Calculated properties

| Formula | Theory | Remark | Reaction enthalpy at 298 K [kJ/mol] |
|---|---|---|---|
| the gas-phase oxidative addition Rh(MeCp) + NH3 → RhH(MeCp)(NH2) | CCSD(T)//ωB97X-D3(BJ) | the same calculation in ωB97M-V missed its lab check on transition metals' reaction enthalpies | -154.2 |